Calculated properties

According to OFR2, SrO4 (space group C2/c) has a calculated band gap of 0.00 eV.
According to optPBE-vdW, CsNaOsO<sub>4</sub> (space group I-4, No. 82) has a calculated band gap of 1.07 eV.